r²SCAN predicts that AgIn3Sn2 [Cmmm] has a resistivity times mean free path along worst axis of 16.4 ×10⁻¹⁶ Ω m².